Computed values

Calculations on YbCl2 in #61 with r2SCAN+rVV10 yield an E_coh of 4.32 eV atom⁻¹. In the lab, Ga2O3 (C2/m) shows a band gap of 4.8 eV (approximate). With B3LYP, we obtain for monoclinic Ga2O3 (geometry optimized with r2SCAN) a calculated Eg of 4.49 eV. Experimentally, EuS (Fm-3m) has a = 5.96 Å (NaCl type). With optB88-vdW, we obtain for rock-salt EuS a cell length a of 5.831 Å. With MS2, we obtain for Ti3AlC2 MAX phase (remark: the same as without the splitting, since it is a metal in MS2) a highest zone-centre mode frequency (LO/TO splitting included) of 677 1/cm.